Simulation summary

With transition-state theory on optB88-vdW//r2SCAN+rVV10, we obtain for the reaction N-H* + SiHCl3 → N-SiHCl2* + HCl on a-Si3N4 slab terminated by NH2 (4.3 nm⁻²) and NH (4.3 nm⁻²) (1.16 nm² surface unit cell, gas-phase pressure of 10 Pa) (remark: r2SCAN+rVV10 missed its lab check on sticking probabilities; includes a surface proton's move; its edge-sharing tetrahedra may be unusually reactive; one patch of a glass that a learned potential made; the adsorbed by-product has given its proton to another atom; the slab has a lower form) a log10 of the net rate per site in s⁻¹, ignoring competing reactions (150 °C) of 3.7, a log10 of the net rate per site in s⁻¹, ignoring competing reactions (250 °C) of 2.8, a log10 of the net rate per site in s⁻¹, ignoring competing reactions (350 °C) of 2.2 and a log10 of the net rate per site in s⁻¹, ignoring competing reactions (450 °C) of 1.8.

With transition-state theory on optB88-vdW//r2SCAN+rVV10, we obtain for the reaction Hf(NMe2)4 → C8H23HfN4* + H* (by C-H scission; Hf(NMe2)4 = tetrakis(dimethylamido)hafnium) at a full inhibitor layer of 2,2,6,6-tetramethyl-3,5-heptanedione (enol) (bound by Hthd → C11H19O2* + ½ H2; 1.3 per nm²) on bare W(110) (1.48 nm² cell, gas at 10 Pa) (remark: not checked against measurements; assumes that the H is carried off; other bonds change too; with estimated vibrations) a log10 of the net rate per site in s⁻¹, ignoring competing reactions (150 °C) of -6.1, a log10 of the net rate per site in s⁻¹, ignoring competing reactions (250 °C) of -6.3 and a log10 of the net rate per site in s⁻¹, ignoring competing reactions (350 °C) of -6.3.

Calculations on the reaction O-H* + SiMe2(NMe2)2 → O-SiMe2(NMe2)* + HNMe2 (SiMe2(NMe2)2 = bis(dimethylamino)dimethylsilane) on a-Ta2O5 with a surface OH coverage of 4.7 per nm² (1.27 nm² surface unit cell, gas-phase pressure of 10 Pa) with transition-state theory on r2SCAN+rVV10 (remark: this method missed its lab check on sticking probabilities; a lower path may exist; one patch of a glass that a learned potential made; the saddle may be that of another motion; the slab has a lower form; with estimated vibrations) yield a log10 of the net rate per site in s⁻¹, ignoring competing reactions (150 °C) of 4.3, a log10 of the net rate per site in s⁻¹, ignoring competing reactions (250 °C) of 4.3, a log10 of the net rate per site in s⁻¹, ignoring competing reactions (350 °C) of 4.2 and a log10 of the net rate per site in s⁻¹, ignoring competing reactions (450 °C) of 4.0.

Calculations on the reaction MoOCl3* + H2 → MoHCl3(OH)* on amorphous Al2O3 with 7.2 OH nm⁻² after the reaction O-H* + MoOCl4 → O-MoOCl3* + HCl (1.11 nm² surface unit cell, gas-phase pressure of 10 Pa) with transition-state theory on optB88-vdW//r2SCAN+rVV10 (remark: not checked against measurements; one patch of a glass that a learned potential made; the product can fall back, so it assumes a further step that takes 1 s; the slab has a lower form; with estimated vibrations) yield a log10 of the net rate per site in s⁻¹, ignoring competing reactions (150 °C) of -19.7, a log10 of the net rate per site in s⁻¹, ignoring competing reactions (250 °C) of -16.7, a log10 of the net rate per site in s⁻¹, ignoring competing reactions (350 °C) of -15.9 and a log10 of the net rate per site in s⁻¹, ignoring competing reactions (450 °C) of -15.3.

With transition-state theory on HSE06-D3(BJ)//r2SCAN+rVV10, we obtain for the reaction O-H* + MoF6 → O-MoF5* + HF at a full inhibitor layer of ethanol (bound by EtOH + OH* → C2H5O* + H2O; 3.4 per nm²) on a-SiO2 with a surface OH coverage of 4.1 per nm² (1.45 nm² surface unit cell, gas-phase pressure of 10 Pa) (remark: not checked against measurements; one patch of a glass that a learned potential made; the slab has a lower form; with estimated vibrations) a log10 of the net rate per site in s⁻¹, ignoring competing reactions (250 °C) of -13.6, a log10 of the net rate per site in s⁻¹, ignoring competing reactions (400 °C) of -10.6 and a log10 of the net rate per site in s⁻¹, ignoring competing reactions (550 °C) of -8.7.

Calculations on the reaction Mo(PhEt)2 → Mo(PhEt)* + PhEt* (Mo(PhEt)2 = bis(ethylbenzene)molybdenum) at a full inhibitor layer of butanal (bound by butanal → C4H7O* + ½ H2; 5.6 per nm²), less one molecule per cell, on bare TiN(100) slab (1.78 nm² surface unit cell, gas-phase pressure of 10 Pa) with transition-state theory on rev-vdW-DF2//r2SCAN+rVV10 (remark: not checked against measurements; from a constrained structure, not a true saddle; the final products' energy is unknown; with estimated vibrations) yield a log10 of the net rate per site in s⁻¹, ignoring competing reactions (150 °C) of -93.9, a log10 of the net rate per site in s⁻¹, ignoring competing reactions (250 °C) of -76.3 and a log10 of the net rate per site in s⁻¹, ignoring competing reactions (350 °C) of -64.3.

With transition-state theory on optB88-vdW//r2SCAN+rVV10, we obtain for the reaction [C2H5O]* + Hf(MeCp)2Me(OMe) → Me* + [C2H5O]Hf(MeCp)2(OMe) (Hf(MeCp)2Me(OMe) = methoxo(methyl)bis(methylcyclopentadienyl)hafnium) at a full inhibitor layer of ethanol (bound by EtOH → C2H5O* + ½ H2; 5.7 per nm²) on Ru (0001), bare (1.57 nm² surface unit cell, gas-phase pressure of 10 Pa) (remark: not checked against measurements; an unconfirmed saddle; the separated products may be too high; with estimated vibrations) a log10 of the net rate per site in s⁻¹, ignoring competing reactions (150 °C) of -19.4, a log10 of the net rate per site in s⁻¹, ignoring competing reactions (250 °C) of -16.6 and a log10 of the net rate per site in s⁻¹, ignoring competing reactions (350 °C) of -14.6.

With transition-state theory on optB88-vdW//r2SCAN+rVV10, we obtain for the reaction HfCp(NMe2)3 → Hf(C5H5)(NMe2)2* + NMe2* (HfCp(NMe2)3 = (cyclopentadienyl)tris(dimethylamido)hafnium) at a full inhibitor layer of butylamine (bound by BuNH2 → C4H10N* + ½ H2; 6.1 per nm²) on bare Cu(111) (1.48 nm² cell, gas at 10 Pa) (remark: not checked against measurements; a surface atom is drawn up, over an unknown barrier; an inhibitor lifts off the surface, over an unknown barrier; from a constrained structure, not a true saddle; includes a rearrangement of the surface; the final products' energy is unknown; with estimated vibrations) a log10 of the net rate per site in s⁻¹, ignoring competing reactions (150 °C) of -29.0, a log10 of the net rate per site in s⁻¹, ignoring competing reactions (250 °C) of -24.5 and a log10 of the net rate per site in s⁻¹, ignoring competing reactions (350 °C) of -21.4.

With transition-state theory on optB88-vdW//r2SCAN+rVV10, we obtain for the reaction [C6H5N]H* + Ru(EtCp)2 → [C6H5N]Ru(EtCp)* + EtCpH (Ru(EtCp)2 = bis(ethylcyclopentadienyl)ruthenium) at a full inhibitor layer of aniline (bound by aniline + OH* → C6H6N* + H2O; 2.7 per nm²), less one molecule per cell, on a-TiO2 with a surface OH coverage of 4.1 per nm² (1.46 nm² surface unit cell, gas-phase pressure of 10 Pa) (remark: not checked against measurements; an unconfirmed saddle; one patch of a glass that a learned potential made; the separated products may be too high; with estimated vibrations) a log10 of the net rate per site in s⁻¹, ignoring competing reactions (150 °C) of -11.4, a log10 of the net rate per site in s⁻¹, ignoring competing reactions (250 °C) of -8.2 and a log10 of the net rate per site in s⁻¹, ignoring competing reactions (350 °C) of -6.9.

Calculations on the reaction MoCl5 → MoCl4* + Cl* at a full inhibitor layer of acetic acid (bound by AcOH + OH* → C2H3O2* + H2O; 3.8 per nm²), less one molecule per cell, on disordered RuO2/Ru(0001) with 3.8 OH nm⁻², a stand-in for ruthenium's native oxide (1.57 nm² surface unit cell, gas-phase pressure of 10 Pa) with transition-state theory on rev-vdW-DF2//r2SCAN+rVV10 (remark: not checked against measurements; its electronic state is in doubt; one patch of a glass that a learned potential made; the product can fall back, so it assumes a further step that takes 1 s; the reference layer relaxed to a lower form; with estimated vibrations) yield a log10 of the net rate per site in s⁻¹, ignoring competing reactions (250 °C) of -0.7, a log10 of the net rate per site in s⁻¹, ignoring competing reactions (400 °C) of -3.5 and a log10 of the net rate per site in s⁻¹, ignoring competing reactions (550 °C) of -5.5.

Calculations on the reaction [C2H5O]* + Ru(EtCp)2 → EtCp* + [C2H5O]Ru(EtCp) (Ru(EtCp)2 = bis(ethylcyclopentadienyl)ruthenium) at a full inhibitor layer of ethanol (bound by EtOH + OH* → C2H5O* + H2O; 4.5 per nm²), less one molecule per cell, on hydroxylated monoclinic ZrO2 (-111) surface with a bridging OH density of 4.5 nm⁻² (1.33 nm² surface unit cell, gas-phase pressure of 10 Pa) with transition-state theory on optB88-vdW//r2SCAN+rVV10 (remark: not checked against measurements; a higher saddle may lie on the way; from a constrained structure, not a true saddle; the constraint may raise the top; the separated products may be too high; with estimated vibrations) yield a log10 of the net rate per site in s⁻¹, ignoring competing reactions (150 °C) of -34.8, a log10 of the net rate per site in s⁻¹, ignoring competing reactions (250 °C) of -28.5 and a log10 of the net rate per site in s⁻¹, ignoring competing reactions (350 °C) of -24.2.

Calculations on the reaction [C5H9O2]* + HfCp(NMe2)3 → NMe2* + [C5H9O2]Hf(C5H5)(NMe2)2* (HfCp(NMe2)3 = (cyclopentadienyl)tris(dimethylamido)hafnium) at a full inhibitor layer of pivalic acid (bound by tBuCOOH + OH* → C5H9O2* + H2O; 3.3 per nm²) on amorphous HfO2 with 6.7 OH per nm² (1.19 nm² cell, gas at 10 Pa) with transition-state theory on ωB97M-V//r2SCAN+rVV10 (remark: not checked against measurements; from a constrained structure, not a true saddle; one patch of a glass that a learned potential made; the final products' energy is unknown; with estimated vibrations) yield a log10 of the net rate per site in s⁻¹, ignoring competing reactions (150 °C) of -29.2, a log10 of the net rate per site in s⁻¹, ignoring competing reactions (250 °C) of -25.0 and a log10 of the net rate per site in s⁻¹, ignoring competing reactions (350 °C) of -22.2.

Calculations on the reaction OH* + AcOH → OAc* + H2O (AcOH = acetic acid) on Cu2O(100) with 5.6×10¹⁴ cm⁻² bridging OH (copper native oxide model) (1.43 nm² surface unit cell, gas-phase pressure of 10 Pa) with transition-state theory on r2SCAN+rVV10 (remark: this method missed its lab check on sticking probabilities) yield a log10 of the net rate per site in s⁻¹, ignoring competing reactions (150 °C) of 4.3, a log10 of the net rate per site in s⁻¹, ignoring competing reactions (250 °C) of 3.6, a log10 of the net rate per site in s⁻¹, ignoring competing reactions (350 °C) of 3.0 and a log10 of the net rate per site in s⁻¹, ignoring competing reactions (450 °C) of 2.5.

With transition-state theory on optB88-vdW//r2SCAN+rVV10, we obtain for the reaction GaCl3 → Ga* + Cl* + Cl* + Cl* (in which further bonds part too) on bare Mo(110) (1.12 nm² cell, gas at 10 Pa) (remark: r2SCAN+rVV10 missed its lab check on sticking probabilities; a lower, reacted state exists; an upper limit; no saddle was found; other bonds change too) a log10 of the net rate per site in s⁻¹, ignoring competing reactions (150 °C) of 4.3, a log10 of the net rate per site in s⁻¹, ignoring competing reactions (250 °C) of 4.2, a log10 of the net rate per site in s⁻¹, ignoring competing reactions (350 °C) of 4.2 and a log10 of the net rate per site in s⁻¹, ignoring competing reactions (450 °C) of 4.2.